DFT results

formula, symmetry, system, functional, remark, result
polar orthorhombic (Pca21) ZrO2 with N on 3.12% of the anion sites and compensating vacancies on 1.56% of the O sites, -, "(111) film at 0% biaxial strain, Zr32O61N2 cell", r2SCAN+rVV10, -, mean Born effective charge of Zr 5.33 e; mean Born effective charge of O -2.69 e; mean Born effective charge of N -3.19 e
"H-capped silicon (100)-(2×1) surface, one H on each atom of the dimers", -, "reaction PH3 → PH2* + H* (opening one of the surface's Si-Si bonds), supercell area 1.18 nm², p_gas = 10 Pa", transition-state theory on optB88-vdW//r2SCAN+rVV10, "r2SCAN+rVV10 missed its lab check on sticking probabilities; the product can fall back, so it assumes a further step that takes 1 s", "log10 of the net rate per site in s⁻¹, ignoring competing reactions (150 °C) -13.7; log10 of the net rate per site in s⁻¹, ignoring competing reactions (250 °C) -10.9; log10 of the net rate per site in s⁻¹, ignoring competing reactions (350 °C) -9.0; log10 of the net rate per site in s⁻¹, ignoring competing reactions (450 °C) -8.6"
amorphous SiOₓ with x = 1.75 (modelled as Si40O70), -, "reaction Si-O + NH3 → Si-NH2 + H-O of one molecule with one Si-O bond, at one 1.63 Å bond picked as typical, with the attacked Si bonded to 3 O and 1 Si, and the leaving O to 2 Si at an angle of 147° to the bond", transition-state theory on r2SCAN+rVV10, not checked against measurements; the glass is a bond-switching model; other bonds change too; may be several orders of magnitude too high; the attacked bond doesn't fully break; no tunnelling or back reaction, "log10 of the rate per bond in s⁻¹ (in equilibrium with the gas at 1 bar, 25 °C) -27.5"
surface dissociation step CCHCHCHC* + * → CCHCHCC* + H* on Al/Ir-terminated IrAl(110), -, -, r2SCAN+rVV10//rev-vdW-DF2, not checked against measurements, reaction energy (each species adsorbed separately) 0.67 eV
"a-InGaZnO₄ (low density, 4.75 g/cc)", -, "Ga atom (neighbours O at 1.84, 1.87 and 1.87 Å; H at 1.62 Å; nearest metal Zn at 3.16 Å; 1.62 Å from the defect) at an O vacancy holding two H (charge 0; as two H on metals; the missing O was bonded to 2 In, 1 Ga and 1 Zn; nearest metals In at 2.0 Å, Ga at 2.3 Å, In at 2.5 Å, Zn at 2.5 Å and Zn at 3.4 Å)", HSE06 on r2SCAN geometries, "such values missed their lab check; a learned potential made the glass; the sign means little, as η is near 1", quadrupole coupling C_Q of ⁷¹Ga 10.6 MHz; field-gradient asymmetry η 0.90
the gas-phase reaction Al(CH3CH(CH2)CH3)2(Me-amd) → Al(CH3CH(CH2)CH3)(Me-amd)(CH2) + CH3CHCH3, -, "Me-amd: N,N'-dimethylacetamidinate", r2SCAN+rVV10//PBE0-D3(BJ), not checked against measurements, reaction enthalpy at 298 K 304.6 kJ/mol
β-Si₃N₄, -, "B_{Si}-P_{Si} complex, charge +1, spin 1/2, about C1 symmetry, nucleus: N with 1 B at 1.71 Å and 2 Si at 1.82 Å, with the most spin", DD-PBE0 on HSE06 geometries, -, isotropic ¹⁴N hyperfine coupling a 31.3 MHz; axial ¹⁴N hyperfine coupling b (A∥ = a + 2b) 36.5 MHz; quadrupole coupling eQVzz/h of ¹⁴N 3.24 MHz; net spin on the atom (in its Voronoi cell) 0.733 electrons
zinc-blende GeSi, F-43m, "Bi on Si's site, ordered model, charge +1, no free-carrier scattering, 1e20 defects/cm³", r2SCAN + T-matrix and Boltzmann transport, "this method missed its lab check on dopants that give free carriers; the real, disordered material conducts heat much less well", mean phonon-defect scattering rate from the mass change alone (0.5 THz) 0.065 ns⁻¹; mean phonon-defect scattering rate from the mass change alone (1 THz) 1.5 ns⁻¹; mean phonon-defect scattering rate from the mass change alone (1.5 THz) 17 ns⁻¹; mean phonon-defect scattering rate from the mass change alone (2 THz) 230 ns⁻¹; mean phonon-defect scattering rate from the mass change alone (3 THz) 55 ns⁻¹; mean phonon-defect scattering rate from the mass change alone (4 THz) 40 ns⁻¹
gaseous ScCl3(NCMe), -, name: (acetonitrile)trichloroscandium, ωB97M-V without VV10//ωB97X-D3(BJ), -, dipole moment 9.93 D
a single Rh adatom on one layer of pseudomorphic Ru on Rh(111), -, -, RPBE, not checked against measurements; the added element's arrangement is assumed, hopping diffusion barrier in the easiest direction 0.354 eV
BHF₂ adsorbed on the Mo (110) facet, -, -, detailed balance with unit sticking on r2SCAN+rVV10//rev-vdW-DF2, the same calculation in rev-vdW-DF2 missed its lab check on binding energies, log10 of the desorption rate constant in s⁻¹ (200 °C) 2.0; log10 of the desorption rate constant in s⁻¹ (300 °C) 4.5; log10 of the desorption rate constant in s⁻¹ (400 °C) 6.3
gaseous Al(CF3)3, -, name: tris(trifluoromethyl)aluminium, ωB97M-V//ωB97X-D3(BJ), -, change in the cation's energy on relaxing from the neutral's geometry (the cation is in loosely held pieces) -3.92 eV; change in the anion's energy on relaxing from the neutral's geometry -0.90 eV
neutral Si atom interacting with a neutral Ca atom in vacuum, -, "lowest-lying state found, unrestricted orbitals", scalar-relativistic Hartree-Fock, unlike r2SCAN's, net number of unpaired spins (0.7 Å apart) 2; net number of unpaired spins (1.8 Å apart) 2
the gas-phase reaction SiH2I2 → SiHI + HI, -, -, transition-state theory on r2SCAN-D4//ωB97M-V, not checked against measurements; the saddle lies below the separated products, log10 of the high-pressure rate constant in s⁻¹ (200 °C) -11.7; log10 of the high-pressure rate constant in s⁻¹ (300 °C) -6.6; log10 of the high-pressure rate constant in s⁻¹ (400 °C) -3.2
clean GaN(000-1)-2×2 with Ga adatoms, -, "neutral Mg atom on Ga's site, 1.05 nm² cell", RPBE//r2SCAN+rVV10, r2SCAN+rVV10 missed its lab check; may include the trapping of the dopant's carrier; the polar slab has an unscreened field, segregation energy from the sixth atomic layer to an adatom's place (negative if favourable) -1.84 eV; segregation energy from the sixth atomic layer to the second atomic layer (negative if favourable) -1.18 eV; segregation energy from the sixth atomic layer to the fourth atomic layer (negative if favourable) -0.10 eV
"amorphous SiO₂ with a methylated surface, used as a model of SiOCH, having 2.8 Si-CH₃ and 1.4 OH per square nanometer", -, "reaction [C5H15N2Si]* + Ru(tmm)(CO)3 → [C5H15N2Si]Ru(tmm)(CO)2* + CO (Ru(tmm)(CO)3 = tricarbonyl(trimethylenemethane)ruthenium) at a full inhibitor layer of tris(dimethylamino)(methyl)silane (bound by SiMe(NMe2)3 + H* → SiC5H15N2* + C2H7N; 0.7 per nm²), 1.45 nm² supercell", rev-vdW-DF2//r2SCAN+rVV10, not checked against measurements; an unconfirmed saddle; one patch of a glass that a learned potential made; the slab may have a lower form, transition-state energy (relative to the separated reactants) 1.51 eV; activation barrier (from the adsorbed state) 2.00 eV
ScGe, Cmcm, -, r²SCAN, not checked against measurements, Fermi surface area summed over both spins 19.3 Å⁻²; mean Fermi velocity 5.14 ×10⁵ m/s; density of states at the Fermi level 0.470 states/(eV atom)
wurtzite-structure AlN containing 16.7 at.% beryllium and 16.7 at.% hafnium relative to total cations, -, "σ = 0, monodomain, single SQS configuration, Al₃₂Be₈Hf₈N₄₈", r2SCAN+rVV10, not checked against measurements, "piezoelectric constant e33 2.44 C/m²; piezoelectric constant e31 -0.46 C/m²; piezoelectric constant e15 -0.13 C/m²; piezoelectric constant e31,f of a clamped film -1.64 C/m²"
Cu atom inserted into amorphous ZrO₂, -, "charge state q = +1, lowest-energy site per supercell, averaged over supercells", r²SCAN, this method missed its lab check; a learned potential made the glass, distance from Cu to its nearest atom 1.92 Å
S-decorated O vacancy near the interface of amorphous Al₂O₃ on amorphous InGaZnO₄, -, "depth in a-Al₂O₃ = 0.6 Å, relative to interface 1", r²SCAN, one site in one model; includes a wider rearrangement of the stack; the same calculation in HSE06 missed its lab check, transition level above valence band of amorphous InGaZnO4 (+2/0) 1.16 eV
zinc-blende GaAs, F-43m, interstitial Na, r²SCAN, -, Bader charge of the Na atom (defect charge +1) 0.80 e
"H_i near the SiO₂/Al₀.₂₅Ga₀.₇₅N interface, both polar faces of Al₀.₂₅Ga₀.₇₅N", -, "4.8 Å into the Al0.25Ga0.75N from interface 2, the N face, (000-1), of Al0.25Ga0.75N against SiO2, bonded to 1 N at charge +1, bonded to 2 Al + 1 Ga at charge -1", HSE, one site in one model; this method missed its lab check; includes rebonding, mass-weighted displacement ΔQ between the charge states (+1/-1) 9.0 amu^½ Å
Pt, Fm3̄m, "atomic S adsorbate on the (111)-oriented surface, non-reconstructed (332) vicinal, 12.8 Å terraces separated by close-packed type-B steps with triangular microfacets, S occupying fcc step sites 8.3 Å apart along the step, each binding 2 Pt on the step edge and 1 in the terrace", GGA-PBEsol, not checked against measurements, energy relative to its best terrace site -0.18 eV
TiSi2, Fddd, "Au migration by the vacancy mechanism, on Si's site, paired with a vacancy of Si, axes a < b < c", optB86b-vdW on r2SCAN geometries, not checked against measurements, solute-vacancy binding energy (positive if they attract) 0.81 eV